Computed values

- CaNiVO9P2 (Pnma), element: V: PBEsol+U+V mean Hubbard parameter U from linear-response calculations 6.55 eV, mean extended Hubbard parameter V for metal–ligand pairs (linear response) 1.30 eV, d character of the VBM (PBEsol+U+V) 4 %